Formula & Symmetry & Case & Functional & Remark & Log10 of the solubility in Br atoms per host atom (100 °C) & Log10 of the solubility in Br atoms per host atom (400 °C) & Log10 of the solubility in Br atoms per host atom (800 °C) \\
\hline
rhodium silicide & Pnma, #62 & $\mathrm{Br_{i}}$, Br kicks out one Si and occupies its site, HBr and H$_{2}$ partial pressures of 1 bar each, neglecting compound formation & RPBE on rescaled r2SCAN geometries & not checked against measurements; the lowest interstitial has a host atom off its site, which may take a high barrier to reach; the small cell strains the interstitial, raising its energy & -89.5 & -51.8 & -34.2 \\
titanium disilicide & Cmcm, #63 & $\mathrm{Br_{i}}$, Br kicks out one Si and occupies its site, HBr and H$_{2}$ partial pressures of 1 bar each, neglecting compound formation & r²SCAN & not checked against measurements; the lowest interstitial has a host atom off its site, which may take a high barrier to reach & -111.9 & -64.3 & -42.2 \\
CoAl & Pm-3m & interstitial Br, under 1 bar of Br2, if no compound forms & r²SCAN & not checked against measurements; run without spin, though r2SCAN would give the crystal moments; the small cell strains the interstitial, raising its energy & -147.2 & -83.6 & -54.1 \\
titanium trialuminide & I4/mmm, #139 & $\mathrm{Br_{i}}$, Br kicks out one Al and occupies its site, HBr and H$_{2}$ partial pressures of 1 bar each, neglecting compound formation & r²SCAN & not checked against measurements & -75.1 & -43.6 & -29.0 \\